crystal	symmetry	functional	DOS within ~0.4 eV of E_F [states/eV per atom]
CaY₂Cu₆	#191	GGA-PBEsol	0.566